First-principles data

Formula  Space group  System  Theory  Remark  Ea of V net-transport diffusivity (not tracer) at 300 °C, ∥ c [eV]  log10 of the mass-transport (non-tracer) diffusion coefficient of V along the c axis in cm²/s at 100 °C  log10 of the mass-transport (non-tracer) diffusion coefficient of V along the c axis in cm²/s at 300 °C  log10 of the mass-transport (non-tracer) diffusion coefficient of V along the c axis in cm²/s at 400 °C
Al3V  I4/mmm  0.2 at.% excess Al, D022 structure  RPBE + transition-state theory with r2SCAN vibrations  the same calculation in r2SCAN missed its lab check on diffusion in compounds; a lower path may exist; uses lower magnetic states in which it wasn't relaxed  4.42  -59.3  -38.4  -32.7